- trigonal intermetallic PdNiAgIn₂ (P3m1), (0001)-plane biaxial strain: +1.5%: DFT-PBEsol DOS within ~0.2 eV of EF 0.515 states/eV per atom, total energy per atom referenced to zero strain 5.067 meV atom⁻¹, mean in-plane stress (negative in compression) 3.108 GPa